| Compound | Symmetry | Method | Result |
|---|---|---|---|
| ordered Ba0.25Sr0.25Ca0.5Se2 | No. 89 | PBEsol+D3 | computed direct gap E_g,dir 1.335 eV |
| ordered ZnS0.25Se0.75 | No. 25 | GW (G0W0 from PBE) | computed E_gap 2.51 eV |